Simulation summary

PBE predicts that KAgN2O4 [Cm] has a mean distance from the K site to its 6 nearest neighbours of 2.850 Å.
PBEsol predicts that potassium chromite [C2/m] has a mean distance from the K site to its 6 nearest neighbours of 2.604 Å.